Simulation summary

(Sc, Cl) co-doped anatase TiO₂ (1 Sc_Ti + 1 Cl_O in 16 f.u.) (min-energy config. found, stress = 0, SG Pm) was studied in r²SCAN+rVV10 (remark: not checked against measurements), where its effective CN of Sc atoms equals 5.9, its maximum displacement d_max of Sc from its ideal site equals 0.08 Å, its maximum displacement d_max of O from its ideal site equals 0.36 Å and its maximum displacement d_max of Cl from its ideal site equals 0.89 Å. P42/nmc tetragonal HfO₂ containing 6.25% scandium and 3.12% molybdenum on the metal sites (zero stress, one Hf₂₉Sc₂MoO₆₄ special quasirandom structure (SQS)) was studied in r²SCAN+rVV10, where its average effective coordination number of Sc equals 6.4, its mean bond length around Sc equals 2.157 Å, its average effective coordination number of Hf equals 6.6, its mean bond length around Hf equals 2.136 Å, its average effective coordination number of Mo equals 4.0 and its mean bond length around Mo equals 1.802 Å. vacancy-compensated Sc-doped Pca2₁ Hf₀.₅Zr₀.₅O₂, Sc on 12.5% of cation sites and vacancies on 3.12% of O sites (ε_xx = ε_yy = +2% referred to the polar phase's (001) plane, this phase's own lowest-energy orientation, one SQS realization, Hf₁₄Zr₁₄Sc₄O₆₂) was studied in r²SCAN+rVV10, where its average effective coordination number of Sc equals 6.0, its mean bond length around Sc equals 2.139 Å, its average effective coordination number of Hf equals 6.6, its mean bond length around Hf equals 2.134 Å, its average effective coordination number of Zr equals 6.4 and its mean bond length around Zr equals 2.143 Å. vacancy-compensated Sc-doped Pca2₁ ZrO₂, Sc on 12.5% of cation sites and vacancies on 3.12% of O sites ((001) film, 0% biaxial strain, one Zr₂₈Sc₄O₆₂ SQS) was studied in r²SCAN+rVV10, where its average effective coordination number of Sc equals 6.2, its mean bond length around Sc equals 2.136 Å, its average effective coordination number of Zr equals 6.6, its mean bond length around Zr equals 2.139 Å, its average effective coordination number of O equals 3.4 and its mean bond length around O equals 2.140 Å.